First-principles data

Sc<sub>2</sub>HfFe [Pnma, #62]
functional: r2SCAN meta-GGA
DOS at E<sub>F</sub>: 0.74 per eV per atom